Calculated properties

compound & system & functional & remark & stable charge across the gap of amorphous InGa3Zn2O8 [e] \\
\hline
In on Al's site near the interface of amorphous Al2O3 on amorphous InGa3Zn2O8 & 1.3 Å into the amorphous Al2O3 from interface 2, at a site bonded to 4 O & DFT (r2SCAN) & one site in one model; shallow levels aren't counted & 0.00 \\